DFT results

With optB88-vdW//rev-vdW-DF2, we obtain for SiCl3 on Mo(321) (remark: the same calculation in rev-vdW-DF2 missed its lab check; some starts fell apart, so it may be short-lived) a formation energy referenced to gas-phase HCl, SiH4 and H2 of -3.92 eV.